{"formula": "Si(111), with one H on each top Si atom", "case": "etch step (*Si)Si(OH)3 + H2O(g) → *SiH + Si(OH)4(g) (H2O breaking the last Si-Si back bond; once the site has reacted with 2 H2O), 1.15 nm² cell", "xc": "RPBE//r²SCAN+rVV10", "remark": "not checked against measurements", "pre-reaction adsorption energy (negative = favorable) [eV]": -0.21}
{"formula": "slab model of the orthorhombic Pca21 HfO2 (011) surface (free-standing, 7 cation layers)", "case": "polar axis along c, clean surfaces", "xc": "r²SCAN+rVV10", "remark": "not checked against measurements; includes the effect of the field from its faces' net charge; it may have no barrier to the lower form; only metastable", "slab energy in excess of the bulk crystal divided by the total area of both surfaces [J/m^2]": 2.172, "total energy relative to the bulk m-phase (P21/c) [meV per cation]": 764.1, "ΔE above the lowest-energy configuration found for the same film [meV per cation]": 44}
{"formula": "amorphous In-Ga-Zn oxide (In:Ga:Zn = 2:2:1)", "case": "Ga atom (bonded to 4 O at 1.84 to 1.87 Å) (the lower in coupling of 2 such), defect-free, quenched sample 8", "xc": "r²SCAN with semicore states", "remark": "such values missed their lab check; a learned potential made the glass", "⁷¹Ga C_Q [MHz]": 7.3}
{"formula": "Si2N2O", "sg": "Cmc21", "case": "N on O's site next to a vacancy of O, charge 0, spin 1/2, about Cs symmetry, nucleus: O with 2 Si at 1.63 Å, 5.17 Å from the atom with the most spin, mean of 2 alike", "xc": "PBEsol on HSE06 geometries", "a_iso(¹⁷O) [MHz]": -3.69, "uniaxial hyperfine constant b of the oxygen-17 nucleus (A∥ = a + 2b) [MHz]": -0.77, "eQV_zz/h at the ¹⁷O nucleus [MHz]": -5.17, "spin density integrated over the atom's Voronoi cell [electrons]": 0.005}
{"formula": "gas-phase electron-impact dissociative ionization HfH4 + e⁻ → H⁺ + HfH3 + 2e⁻", "xc": "PBE0-D3(BJ)//ωB97X-D3(BJ)", "remark": "not checked against measurements", "minimum energy thermochemically required for the reaction at 0 K [eV]": 16.87}
{"formula": "dissociative electron attachment to gas-phase PHBr2 yielding Br⁻ and PHBr", "xc": "CCSD(T)//ωB97X-D3(BJ)", "remark": "not checked against measurements", "minimum energy thermochemically required for the reaction at 0 K [eV]": -0.65}
{"formula": "HfO2 (polar orthorhombic Pca2₁) doped with Gd on 6.25% of the cation sublattice and charge-balanced by vacancies on 1.56% of O sites", "case": "stress-free, one Hf30Gd2O63 SQS, homogeneous ferroelectric reversal along the tetragonal-mediated path", "xc": "r²SCAN", "remark": "not checked against measurements; the tetragonal structure is distorted", "switching barrier Eb [meV per formula unit]": 68.7, "total energy change on polarization reversal with the dopant configuration frozen [meV per formula unit]": 23.2, "spontaneous polarisation along c, taken as half the switched charge [μC/cm²]": 47.3}
{"formula": "the third transition state in the aqueous cleavage of the Si-Ge bond of Si(GeH3)3-GeH3 (a cluster model of SiGe) by F⁻", "case": "3 further explicit waters, etchant at 1 mol/L, associative path; at this point: Si-O forms and H transfer", "xc": "B3LYP-D4/C-PCM", "Si(central)–Ge(leaving) bond length [Å]": 4.260, "imaginary frequency magnitude [cm-1]": 1298, "r(Si–O, forming) [Å]": 1.951, "angle between the forming bond and the leaving-group bond [°]": 42}
{"formula": "CoCl2(10-14) with a single extra CoCl2 formula unit", "case": "reaction Co* + 2 Cl* + TMEDA(g) → CoCl2(TMEDA)(g) (TMEDA = tetramethylethylenediamine) at the added Co atom (originally bonded to 4 Cl), A = 1.49 nm² per surface cell", "xc": "RPBE//r²SCAN+rVV10", "remark": "not checked against measurements; its electronic state is in doubt", "energy of the overall reaction per atom removed [eV]": -1.08}
{"formula": "RuSi", "sg": "Pm-3m", "case": "S trapped at a vacancy of Si, S next to 8 Ru and 5 Si, including the vacancy's formation, S taken from H2S with release of H2, removed Si referred to the pure element", "xc": "r²SCAN+rVV10 on rescaled r²SCAN geometries", "remark": "not checked against measurements", "energy of solution ΔE_sol (ZPE not included) [eV]": 2.69, "solution energy with zero-point vibrational energy (ZPVE) evaluated at the r2SCAN level [eV]": 2.59}
{"formula": "a Wulff-shaped particle of anatase (I41/amd) TiO2", "case": "with water at a chemical potential of -1.0 eV from a free molecule's energy at 0 K, from bulk and surface energies alone", "xc": "r²SCAN+rVV10", "remark": "this method missed its lab check; probably wrong, as the bulk phases come out in the wrong order", "equivalent sphere diameter above which it is more stable than the rutile (P42/mnm) phase (at that phase's density) [nm]": 2.6}
{"formula": "Mo(C2H5)Cl3(a) → Mo(C2H4)Cl3(a) + H(a) on the Mo(110) facet", "xc": "rev-vdW-DF2", "remark": "this method missed its lab check; a bond is so stretched that an adsorbate may be little more than its pieces", "energy barrier for the surface reaction from the adsorbed initial state [eV]": 0.59}
{"formula": "the gas-phase dissociative ionization e⁻ + Mo(dmae) → Mo + dmae⁺ (rearranged) + 2 e⁻", "case": "dmae: 2-dimethylaminoethoxo", "xc": "PBE0-D3(BJ)//ωB97X-D3(BJ)", "remark": "not checked against measurements", "minimum energy thermochemically required for the reaction at 0 K [eV]": 8.12}
{"formula": "an isolated pair of neutral S and Tc atoms", "case": "lowest electronic state found, relative to the separate atoms", "xc": "scalar-relativistic PBE0", "remark": "not checked against measurements", "interatomic potential energy U(r) at r = 1.2 Å [eV]": 39.57, "interatomic potential energy U(r) at r = 1.3 Å [eV]": 23.70, "interatomic potential energy U(r) at r = 1.4 Å [eV]": 13.12, "interatomic potential energy U(r) at r = 1.5 Å [eV]": 6.384, "interatomic potential energy U(r) at r = 1.6 Å [eV]": 2.154, "interatomic potential energy U(r) at r = 1.8 Å [eV]": -2.682}
{"formula": "indium gallium zinc oxide", "sg": "No. 10", "case": "(V(Zn)–N(O)) defect complex, Ga and Zn ordered in rows, charge -2, spin 1/2, on the O site with 2 Ga and 2 Zn at a mean 2.03 Å, about Cs symmetry, nucleus: Ga with 4 O at 1.89 to 2.05 Å and 1 N at 1.90 Å, 1.9 Å from the atom with the most spin, mean of 2 alike", "xc": "PBEsol on HSE06 geometries", "remark": "the isotropic part lacks core polarization", "isotropic hyperfine parameter a(⁶⁹Ga) [MHz]": -128, "⁶⁹Ga anisotropic hyperfine parameter b (A∥ = a + 2b) [MHz]": 1.62}
{"formula": "amorphous 5:1:3 indium-gallium-zinc oxide", "case": "O atom (bonded to 3 In at 2.05 to 2.11 Å), quenched, defect-free, sample ID 4", "xc": "r²SCAN with semicore states", "remark": "such values missed their lab check; a learned potential made the glass", "nuclear quadrupole coupling constant C_Q of ¹⁷O [MHz]": 5.94}
{"formula": "Si–H bond cleavage in Si(OH)3-H by HF in aqueous solution", "case": "3 additional explicit water molecules, 1 M etchant, associative mechanism", "xc": "ωB97M-V/C-PCM//B3LYP-D4", "remark": "this method missed its lab check; the change with temperature is unreliable", "base-10 logarithm of the per-bond Eyring rate in s⁻¹ at 80 °C and an etchant concentration of 1 mol L⁻¹": -0.1}
{"formula": "CN adsorbed on Ir(111) precovered with 7.8 CH per nm²", "case": "1.03 nm² cell", "xc": "RPBE//rev-vdW-DF2", "remark": "the same calculation in rev-vdW-DF2 missed its lab check on clean surfaces", "formation energy taking CH4(g), NH3(g) and H2(g) as reference states [eV]": 2.78, "shift in adsorption energy vs. the clean surface (positive if weaker) [eV]": -0.15}
{"formula": "oxidative addition reaction Pt(PF3)3 + SiH4 → PtH(SiH3)(PF3)3 in the gas phase", "xc": "ωB97X-D3(BJ)", "silicon–hydrogen distance across the broken bond in the product [Å]": 4.07, "Mayer's bond order for the ruptured silicon-hydrogen bond in the reaction product": 0.13, "Pt–Si internuclear separation for the product's new bond [Å]": 2.44, "Mayer bond order between the newly bonded Pt and Si atoms in the product": 0.61, "Pt–H internuclear separation for the product's new bond [Å]": 1.63, "Mayer bond order between the newly bonded Pt and H atoms in the product": 0.72}
{"formula": "2H-MoSe2", "sg": "P63/mmc", "case": "interstitial As, with the pure elements as reservoirs", "xc": "r²SCAN+rVV10 with HSE06 band edges", "remark": "a lower state may be missing; not checked against measurements", "formation energy for EF in the middle of the band gap [eV]": 3.71, "most stable charge state with the Fermi level at midgap [e]": -1}
{"formula": "bcc Mo(110) / 28.3 O atoms per nm² / bcc W(110) junction", "case": "bottom layer first, strain at most 0.3%, close-packed rows parallel", "xc": "PBEsol + Landauer transport", "remark": "the same calculation in r2SCAN missed its lab check on sharp joins of pure metals; an idealized interface; its magnetic state is unsure", "spin-up areal resistance [fΩ m²]": 37.0, "specific resistance, ↓ spin channel only [fΩ m²]": 24.2}
{"formula": "4-layer WS2 with AbA BcB CaC AcA stacking", "case": "stacking order: bottom → top, anions: uppercase", "xc": "LDA", "remark": "not checked against measurements; the LDA lacks long-range dispersion", "binding energy per interface between layers [meV Å⁻²]": 12.30}
{"formula": "antipolar orthorhombic (Pbca) ZrO2 with Ge on 12.5% of the cation sites, with the dopants clustered on neighbouring sites", "case": "no applied stress or strain, modeled with a Zr28Ge4O64 cell", "xc": "PBEsol", "remark": "not checked against measurements", "short lattice constant of the pseudocubic cell [Å]": 4.980, "intermediate-length cell edge in the pseudocubic setting [Å]": 5.040, "maximum pseudocubic lattice parameter [Å]": 5.242}
{"formula": "an isolated pair of neutral Se and Hg atoms", "case": "lowest electronic state found, spin-unrestricted", "xc": "scalar-relativistic r²SCAN", "expectation value of S² at a separation of 1.4 Å": 0.00, "expectation value of S² at a separation of 1.5 Å": 0.00, "expectation value of S² at a separation of 1.6 Å": 0.00, "expectation value of S² at a separation of 1.8 Å": 0.00, "expectation value of S² at a separation of 2 Å": 0.00, "expectation value of S² at a separation of 2.2 Å": 0.00}
{"formula": "an isolated pair of neutral Cu and Mo atoms", "case": "lowest electronic state found, head-on collision, by centre-of-mass energy", "xc": "scalar-relativistic MP2", "remark": "not checked against measurements; less sure, as one determinant describes the pair poorly", "apsis of the collision at 3 eV [Å]": 1.751, "apsis of the collision at 10 eV [Å]": 1.529, "apsis of the collision at 30 eV [Å]": 1.295, "apsis of the collision at 100 eV [Å]": 1.037}
{"formula": "a-SiO2 with F at an areal density of 4.1 × 10¹⁴ cm⁻²", "case": "etch step (*O)SiF3 + HF(g) + NH3(g) → *OH + NH3(g) + SiF4(g) (HF breaking the last Si-O back bond, with NH3 as the proton's relay; once the site has reacted with 1 HF), Si site, reactant r(Si-F) = 1.56, 1.57, 1.57 Å and r(Si-O) = 1.61 Å, rupture of the 1.61 Å bond, A_cell = 1.45 nm²", "xc": "r²SCAN+rVV10", "remark": "this method missed its lab check on barriers; a barrierless path may exist; a higher saddle may lie on the way; a lower adsorbed state, with the proton already passed, may exist; one patch of a glass that a learned potential made; one site of one small amorphous model; the saddle covers only a later part of the step; the surface is metastable, as it has a lower form", "activation barrier relative to the adsorbed reactants [eV]": 0.17, "largest forward energy span between any two states of the reaction profile, including desorption [eV]": 1.24}
{"formula": "gas-phase DEA channel Co(CO)2(NO)(PH3) + e⁻ → Co(CO)2(PH3)⁻ + NO", "xc": "B2GP-PLYP-D3(BJ)//ωB97X-D3(BJ)", "remark": "not checked against measurements; the double hybrid and the other functionals disagree", "minimum energy thermochemically required for the reaction at 0 K [eV]": -2.46}
{"formula": "beta-lanthanum metal", "case": "r²SCAN geometry", "xc": "LAK", "remark": "the structure isn't fully relaxed; the lattice has imaginary phonons at 295 K in one or more functionals", "average Fermi velocity [×10⁵ m/s]": 4.90}
{"formula": "α-phase Al2O3(0001) surface after hydroxylation, with an areal density of bridging OH of 15.3 nm⁻²", "case": "reaction O-AlMe(OiPr)* + H2O → O-Al(OH)(OiPr)* + CH4 (co-reactant's ligand exchange; following O-H* + AlMe2(OiPr) → O-AlMe(OiPr)* + CH4; the grafted Al is bonded to one O and one OH of the surface), lateral cell area of 1.37 nm²", "xc": "r²SCAN+rVV10", "R(H-C) in the transition-state geometry, new bond [Å]": 1.51, "R(Al-O) in the transition-state geometry, new bond [Å]": 2.00, "d(O–H) at the TS (bond cleaved) [Å]": 1.15, "d(Al–C) at the TS (bond cleaved) [Å]": 2.21, "lower bound on the TS imaginary frequency [cm-1]": 874}
{"formula": "hydrogen-passivated Si0.5Ge0.5(100)-2×1 surface (one H on each dimer atom)", "case": "C atom (in CH3O2; bonded to 2 H and 2 O) of reacted HCOOH (turned into CH3O2 (with H from the slab, on Si)), adsorbed at an areal density of 0.82/nm²", "xc": "r²SCAN on r²SCAN+rVV10 geometries", "remark": "one random arrangement of the alloy; other products may be lower", "C Bader charge (ground state) [e]": 1.05, "Bader charge on core-ionised C, counting the hole's positive charge [e]": -0.05, "core-hole-induced increase in the adsorbate's Bader electron count (overestimates CT)": 0.19}
{"formula": "amorphous In-Ga-Zn oxide (In:Ga:Zn = 5:1:6)", "case": "In atom (bonded to 6 O; 2.82 Å from the defect) at interstitial H (charge -1; as a hydroxyl; nearest metals Zn at 2.3 Å, Zn at 2.4 Å, Zn at 2.8 Å, Zn at 2.8 Å and In at 2.8 Å)", "xc": "LAK on r²SCAN geometries", "remark": "such values missed their lab check, which had only other elements; a learned potential made the glass; it may ionize in a larger cell; metals trap two of the electrons, and in HSE06 such forms are almost never as stable as charge +1; includes a lasting rearrangement of the glass", "¹¹⁵In NQCC (C_Q) [MHz]": 178}
{"formula": "gas-phase ion-pair process e⁻ + AlCl2(OH) → AlCl2⁺ + OH⁻ + e⁻", "xc": "PBE0-D3(BJ)//ωB97X-D3(BJ)", "remark": "not checked against measurements", "minimum energy thermochemically required for the reaction at 0 K [eV]": 11.53}